| Crystal | Space group | Case | Functional | Remark | Result |
|---|---|---|---|---|---|
| LaCu2Sb2 | Cmme | - | OFR2 | - | near-Fermi-level density of states (DOS, window half-width ≈ 0.4 eV) 0.296 states/eV per atom |
| triclinic Ti2TaAl9 intermetallic | #2 | - | HSE06 | - | near-Fermi-level density of states (DOS, window half-width ≈ 0.4 eV) 0.264 states/eV per atom |
| cubic V3Mo intermetallic | #225 | substitutional W on the Mo site (W_Mo), on 1 of 8 sublattice sites | r2SCAN+D3(BJ) | - | near-Fermi-level density of states (DOS, window half-width ≈ 0.4 eV) 1.325 states/eV per atom |
| orthorhombic Ti3IrO (titanium iridium oxide) | #63 | substitutional Pb on the Ir site (Pb_Ir), on 1 of 6 sublattice sites | rev-vdW-DF2 | - | near-Fermi-level density of states (DOS, window half-width ≈ 0.4 eV) 0.744 states/eV per atom |
| tetragonal Mg2Sc2Au2AgZn | #115 | neutral Mg on the Au site (Mg_Au) (site 1 of 2), supercell of 32 atoms | HSE06 | - | near-Fermi-level density of states (DOS, window half-width ≈ 0.4 eV) 0.425 states/eV per atom |
| β-MoGe2 | I4/mmm | Pb substituting for Mo, 20% Pb | r²SCAN | - | near-Fermi-level density of states (DOS, window half-width ≈ 0.4 eV) 0.412 states/eV per atom |
| tetragonal MnFe2Ge (manganese iron germanide) | #139 | - | PBEsol | - | near-Fermi-level density of states (DOS, window half-width ≈ 0.4 eV) 0.852 states/eV per atom; spin polarization around the Fermi energy 79.04 %; Voigt–Reuss–Hill shear modulus 62.95 GPa; E_Hill 173.9 GPa; largest on-site spin moment 2.521 μ_B; Poisson's ratio from the Hill-averaged bulk and shear moduli 0.381 |
| Sc4RuCo | I422 | neutral Sc-on-Co antisite, 24-atom cell | BEEF-vdW | - | near-Fermi-level density of states (DOS, window half-width ≈ 0.4 eV) 1.139 states/eV per atom |
| monoclinic Ba3Mg2Al7 intermetallic | #12 | substitutional Cd on the Mg site (Cd_Mg), on 1 of 6 sublattice sites | PBEsol | - | near-Fermi-level density of states (DOS, window half-width ≈ 0.4 eV) 0.434 states/eV per atom |
| rhombohedral NbWTi2C4 (niobium tungsten titanium carbide) | #166 | neutral vacant W site (Va_W), supercell of 32 atoms | PBEsol | - | near-Fermi-level density of states (DOS, window half-width ≈ 0.4 eV) 0.290 states/eV per atom |
| orthorhombic IrRh2In3 intermetallic | #65 | - | HSE06 | - | near-Fermi-level density of states (DOS, window half-width ≈ 0.4 eV) 0.260 states/eV per atom |
| cubic CrIr3 intermetallic | #221 | substitutional Ge on the Cr site (Ge_Cr), on 1 of 8 sublattice sites | HSE06 | - | near-Fermi-level density of states (DOS, window half-width ≈ 0.4 eV) 0.523 states/eV per atom; spin polarization around the Fermi energy 36.63 %; largest on-site spin moment 3.017 μ_B |
| CdIrSn2 | Cmcm | - | SOGGA | - | near-Fermi-level density of states (DOS, window half-width ≈ 0.4 eV) 0.318 states/eV per atom |
| orthorhombic TiTaPt2Al4 intermetallic | #25 | neutral vacant Al site (Va_Al) (site 3 of 4), supercell of 32 atoms | r²SCAN | - | near-Fermi-level density of states (DOS, window half-width ≈ 0.4 eV) 0.674 states/eV per atom |
| trigonal HfZrTaSe6 (hafnium zirconium tantalum selenide) | #156 | - | rVV10 | - | near-Fermi-level density of states (DOS, window half-width ≈ 0.4 eV) 0.309 states/eV per atom |
| monoclinic Nb2S (niobium sulfide) | #12 | substitutional Se on the S site (Se_S) (site 1 of 2), on 1 of 12 sublattice sites | r²SCAN | - | near-Fermi-level density of states (DOS, window half-width ≈ 0.4 eV) 0.541 states/eV per atom |
| orthorhombic Ta5GaB2 (tantalum gallium boride) | #69 | - | rMS-RPBEl | - | near-Fermi-level density of states (DOS, window half-width ≈ 0.4 eV) 0.457 states/eV per atom |
| hexagonal YZnGa intermetallic | #186 | - | BEEF-vdW | - | near-Fermi-level density of states (DOS, window half-width ≈ 0.4 eV) 0.261 states/eV per atom |
| hexagonal MgScGa intermetallic | #194 | neutral vacant Ga site (Va_Ga), supercell of 36 atoms | PBEsol | - | near-Fermi-level density of states (DOS, window half-width ≈ 0.4 eV) 0.429 states/eV per atom |
| orthorhombic Co3Cu intermetallic | #59 | - | r²SCAN | - | near-Fermi-level density of states (DOS, window half-width ≈ 0.4 eV) 0.690 states/eV per atom; spin polarization around the Fermi energy -60.43 %; Voigt–Reuss–Hill shear modulus 84.67 GPa; E_Hill 222.9 GPa; largest on-site spin moment 1.945 μ_B; Poisson's ratio from the Hill-averaged bulk and shear moduli 0.316 |
| Ba4Zn3 | R-3m | neutral Ba vacancy (7-fold site), 28-atom cell | PBEsol | - | near-Fermi-level density of states (DOS, window half-width ≈ 0.4 eV) 1.044 states/eV per atom |
| hexagonal BaSi2 (barium silicide) | #191 | neutral interstitial Zn atom (Zn_i), supercell of 36 atoms | HSE06 | - | near-Fermi-level density of states (DOS, window half-width ≈ 0.4 eV) 0.430 states/eV per atom |
| triclinic MgCu3Zn9 intermetallic | #2 | neutral vacant Zn site (Va_Zn) (12-fold site), supercell of 26 atoms | PBEsol | - | near-Fermi-level density of states (DOS, window half-width ≈ 0.4 eV) 0.243 states/eV per atom |
| cubic MgTiFe4 intermetallic | #216 | substitutional Mn on the Mg site (Mn_Mg), on 1 of 4 sublattice sites | r²SCAN | doubtful | near-Fermi-level density of states (DOS, window half-width ≈ 0.4 eV) 0.739 states/eV per atom; spin polarization around the Fermi energy -43.07 %; M_tot per cell 34.34 μ_B; largest on-site spin moment 3.662 μ_B |
| Hf4Nb2Al3C3 | C2/c | In substituting for Al (site 2 of 2), 1 in 6 | r²SCAN | - | near-Fermi-level density of states (DOS, window half-width ≈ 0.4 eV) 0.329 states/eV per atom |
| V3Mo5 | P4/mmm | Ti substituting for V (site 2 of 2), 16.7% Ti | r²SCAN | - | near-Fermi-level density of states (DOS, window half-width ≈ 0.4 eV) 0.678 states/eV per atom |
| Ni6InSn | P-6m2 | - | r2SCAN-L | - | near-Fermi-level density of states (DOS, window half-width ≈ 0.4 eV) 1.091 states/eV per atom |
| NbPd2 | Immm | - | HSE06 | - | near-Fermi-level density of states (DOS, window half-width ≈ 0.4 eV) 0.488 states/eV per atom |
| hexagonal Zr5Ge3 (zirconium germanide) | #193 | - | HSE03 | - | near-Fermi-level density of states (DOS, window half-width ≈ 0.4 eV) 0.422 states/eV per atom |
| monoclinic Ba4Pb2Bi5 intermetallic | #10 | - | r2SCAN+rVV10+SOC | - | near-Fermi-level density of states (DOS, window half-width ≈ 0.4 eV) 0.444 states/eV per atom |
| mitrofanovite Pt3Te4 | - | substitutional Ga on the Pt site (Ga_Pt) (next to 3 Pt and 3 Te), on 1 of 12 sublattice sites | WC | - | near-Fermi-level density of states (DOS, window half-width ≈ 0.4 eV) 0.367 states/eV per atom |
| tetragonal MoFeIr6 intermetallic | #123 | neutral Fe on the Ir site (Fe_Ir) (next to 2 Fe, 8 Ir and 2 Mo), supercell of 32 atoms | r2SCAN+rVV10 | not the ground state | near-Fermi-level density of states (DOS, window half-width ≈ 0.4 eV) 0.696 states/eV per atom; spin polarization around the Fermi energy 11.33 %; M_tot per cell 18.54 μ_B; largest on-site spin moment 3.379 μ_B |